fluorine interstitial (F_i) in a-In-Ga-Zn-O with In:Ga:Zn = 1:3:2, site occupied as fluoride at defect charge -1, F bound 1.98 Å from Ga and 2.37 Å from In, electron chemical potential at the CBM, ½F2 reference state; DD-PBE0 (remark: a learned potential made the glass; not checked against measurements; one site in one model); formation energy in charge state -1 -3.47 eV
polar orthorhombic (Pca21) HfO2, in-plane lattice fixed to the polar phase's (001) plane at -2% biaxial strain, most stable orientation of this phase; HSE06 on r2SCAN+rVV10 geometries (remark: not checked against measurements); energy difference from the polar Pca2_1 film, E − E_film(Pca2_1) -34.7 meV per formula unit